Calculated properties

compound, symmetry, case, theory, remark, result
RhAuSn2, P-3m1, "(11-20) slab, 10.4 Å film", DFT-HSE06, -, work function Φ 4.55 eV
Ag7Cu3, Amm2, -, PET-OMAD-S (machine-learned potential), -, Hill-averaged shear modulus GH 33.86 GPa; E_VRH 93.04 GPa; Poisson's ratio (Voigt–Reuss–Hill average) 0.374; longitudinal wave speed cL in a polycrystal 4.016 km s⁻¹; polycrystalline transverse sound velocity 1.803 km s⁻¹; Debye temperature derived from elastic moduli 245.1 K
1T-NbS2, P-3m1, "Sb substituting for Nb, 1 in 9", mBEEF, doubtful: it includes the strain energy of another functional's geometry, substitution energy 2.43 eV
Hf2TaC2N, P3m1, -, DFT-HSE06, -, average DOS within approximately ±0.4 eV of the Fermi level 0.224 states/eV per atom